Computed values

* Mg$_2$LaAg (space group F$\bar{4}$3m, no. 216), neutral magnesium vacancy (next to 4 Ag and 4 Mg), 64-atom cell: r²SCAN N(E) within ~0.4 eV of E$_F$ 0.610 states/eV per atom
* ScIn$_3$Cr$_2$O$_{12}$ (space group Amm2, no. 38): PET-MAD-S 1.6 (machine-learned potential) Hill-averaged shear modulus G$_H$ 50.89 GPa, aggregate Young's modulus Y (VRH) 137.3 GPa, largest normal-mode wavenumber at the simulation cell's Brillouin-zone center 976.7 1/cm, formation energy referenced to the I$\bar{4}$2m phases of In$_2$CrO$_6$ and Sc$_2$CrO$_6$ 6.342 meV/atom, ν (Hill average) 0.349, polycrystalline P-wave velocity 6.474 km/s
* Y$_2$Se$_3$(010) surface (space group C2/c, no. 15), 6.0 Å film: mBEEF calculated minimum vertical band gap 2.613 eV
* HfS$_3$ (space group P2$_1$/m, no. 11), substitutional cerium impurity at the hafnium site, 1 in 12: optB88-vdW (remark: doubtful: it includes the strain energy of another functional's geometry) energy of substitution -0.31 eV
* Ag$_4$SnSe$_5$ (space group I4/m, no. 87): HSE N(E) within ~0.4 eV of E$_F$ 0.341 states/eV per atom
* ScBiO4 (space group P2/c), (001) surface, 5.3 Å film: r²SCAN γ$_{surf}$ 1.28 J/m^2
* rocksalt CdO: HSE06+D3(BJ) calculated band gap 0.89 eV [measured: optical gap = 2.1 eV (mostly optical values, may exceed electronic gap)]
* SrCu$_4$Ga$_4$(100) surface (space group I4/m, no. 87), 8.3 Å film: HISS (remark: doubtful: it includes the strain energy of another functional's geometry) γ$_{surf}$ 1.03 J/m^2
* Sb$_3$AsS$_6$ (space group P2$_1$/m, no. 11), 2D form, 1 layer: HSE06+D3(BJ) calculated band gap 1.61 eV
* In$_5$AlSb$_6$ (space group P3m1, no. 156): HSE calculated max. energy gap near E$_F$ 0.510 eV, calculated energy gap between occupied and unoccupied states 0.510 eV
* Ba$_3$Ni$_2$O$_6$ (space group I4/mmm, no. 139), substitutional platinum impurity at the nickel site, 1 in 8: r²SCAN (remark: doubtful: the run may have ended in a false, metastable or unconverged electronic or spin state) N(E) within ~0.4 eV of E$_F$ 0.542 states/eV per atom, near-E$_F$ spin polarization 15.03 %, net spin magnetic moment per cell 7.48 Bohr magnetons, largest local spin magnetic moment μ$_{spin}$ 1.226 Bohr magnetons
* In$_2$AlAs$_2$Sb(010) surface (space group Cm, no. 8), 6.5 Å film: r²SCAN γ$_{surf}$ 0.60 J/m^2
* Co(10$\bar{1}$1) surface (space group P6/mmm, no. 191), 9.8 Å film: PBEsol+SOC γ$_{surf}$ 2.66 J/m^2 [measured: Co (Fm-3m): mean surface energy = 2.282 J/m² (high temperature, near melting point)]
* IrPtCuAl (space group F$\bar{4}$3m, no. 216), neutral platinum vacancy, 32-atom cell: BEEF-vdW N(E) within ~0.4 eV of E$_F$ 0.466 states/eV per atom
* Pd2Si (space group P-62m): HISS N(E) within ~0.4 eV of E$_F$ 0.157 states/eV per atom
* Cd$_3$S$_2$Te (space group Fdd2, no. 43), substitutional iodine impurity at the sulfur site (site 3 of 3), 1 in 8: GGA-PBEsol energy of substitution 1.03 eV
* YInGaN$_3$, (100) thin film, about 11 Å thick (on the ordered crystal's own axes), with Sb for the outermost N: HSE electron affinity 3.83 eV
* ordered W$_{0.4}$Mo$_{0.6}$S$_{0.4}$Se$_{1.6}$, 2D form: HSE ionization potential (IP) 5.71 eV
* Ge5S2Se2Te (space group Cm), (010) surface, 5.9 Å film: HISS+SOC calculated band gap 0.96 eV
* MoAl$_4$(100) surface (space group I4/m, no. 87), 16.4 Å film: TM N(E) within ~0.2 eV of E$_F$ 0.534 states/eV per atom
* ordered Mg$_{0.8}$Cd$_{0.2}$Te (space group R3m, no. 160), neutral tellurium vacancy (site 2 of 5), 30-atom cell, from the pure elements: LDA (remark: doubtful: it includes the strain energy of another functional's geometry) E$_{form}$ 3.86 eV
* sphalerite ZnTe, substitutional calcium impurity at the zinc site, 1 in 16: r²SCAN length of lattice vector a 6.174 Å, average distance from the dopant site to its 4 nearest neighbors 2.977 Å, volumetric strain based on volume per atom 2.961 %
* NbAu2 (space group P6/mmm), Si substituting for Au, 1 in 18: HISS N(E) within ~0.4 eV of E$_F$ 0.342 states/eV per atom
* Ni$_8$Al(001) surface (space group I4/mmm, no. 139), 3.5 Å film: r²SCAN (remark: doubtful: it includes the strain energy of another functional's geometry) γ$_{surf}$ 2.45 J/m^2
* In2B2As3Sb (space group Cm), (010) surface, 9.3 Å film: GGA-PBEsol electron affinity 4.41 eV
* IrIn$_3$(010) surface (space group Cmcm, no. 63), 9.6 Å film: r²SCAN+D3(BJ)-ATM N(E) within ~0.2 eV of E$_F$ 0.454 states/eV per atom
* ordered PbSe$_{0.5}$Te$_{0.5}$ (space group I4$_1$/amd, no. 141): GGA-PBEsol volume per atom 31.0 Å³ per atom
* PdNi$_4$In (space group F$\bar{4}$3m, no. 216), substitutional aluminum impurity at the indium site, 1 in 4: HSE (remark: doubtful: it includes the strain energy of another functional's geometry) energy of substitution -0.50 eV
* Au$_4$InSn$_2$(010) surface (space group Pbam, no. 55), 15.6 Å film: HSE03 (remark: doubtful: it includes the strain energy of another functional's geometry) γ$_{surf}$ 0.58 J/m^2
* ordered In$_{0.2}$Ga$_{0.2}$Al$_{0.6}$Sb(11$\bar{2}$0) surface (space group R3m, no. 160), 6.6 Å film: GGA-PBEsol γ$_{surf}$ 0.57 J/m^2
* ScZrSnC (space group P$\bar{6}$m2, no. 187): GGA-PBEsol volume per atom 17.6 Å³ per atom
* MgAuAg$_3$ (space group Cmcm, no. 63): EAM (force field) (remark: doubtful: it relaxed to a cell whose proportions differ from the given one's by over 8%) volume per atom 17.8 Å³ per atom